Simulation summary

Calculations on yttrium replacing aluminum adjacent to yttrium replacing aluminum in sapphire (Al2O3) (charge +1, spin 1/2, about C1 symmetry, nucleus: O with 3 Al at 1.88 to 2.01 Å and 1 Y at 2.51 Å, with the most spin) with hybrid DFT (HSE06) yield a p contribution to the site's PAW-sphere spin magnetisation of 0.506 electrons.
With harmonic transition-state theory on r2SCAN+rVV10//rev-vdW-DF2, we obtain for the reaction CH3C(CH2)CH3* → CH3C(CH)CH3* + H* on Al-terminated D023-ZrAl3(110) (remark: the same calculation in rev-vdW-DF2 missed its lab check on barriers) a log10 k_fwd (s⁻¹) at 200 °C of -0.3, a log10 k_fwd (s⁻¹) at 300 °C of 2.0, a log10 k_fwd (s⁻¹) at 400 °C of 3.7, a log10 of the backward rate constant in site⁻¹ s⁻¹ at 300 °C and unit coverages of -0.3 and a log10 of the probability of reaction per surface impingement from the gas at 300 °C of -8.1.
With DFT (r2SCAN), we obtain for an O atom (bonded to 2 In and 1 Ga; 3.91 Å from the defect) at interstitial H (charge +1; as a hydroxyl; nearest metals Ga at 2.4 Å, Ga at 2.7 Å, Ga at 2.7 Å, Ga at 3.4 Å and In at 3.5 Å) in amorphous In-Ga-Zn oxide (In:Ga:Zn = 2:3:1) (remark: such values missed their lab check; a learned potential made the glass) a ¹⁷O quadrupolar coupling constant C_Q of 4.49 MHz and an asymmetry parameter η of the electric field gradient tensor of 0.66.
With HSE06-D3(BJ)//r2SCAN+rVV10, we obtain for the ligand transfer F* + Si(CH3)4 → CH3* + SiF(CH3)3, which hands CH3 to a top Zr atom (originally bonded to 6 F) on amorphous ZrF4 model (1.39 nm² surface cell) (remark: not checked against measurements; one site of one small amorphous model) an adsorption energy E_ads prior to reaction, with negative values for exothermic adsorption of -0.55 eV, a net reaction energy including product desorption, relative to the separated reactants of 0.79 eV, an energy of reaction from the isolated reactants to the adsorbed products, without desorption of -0.14 eV and a product desorption energy of 0.92 eV.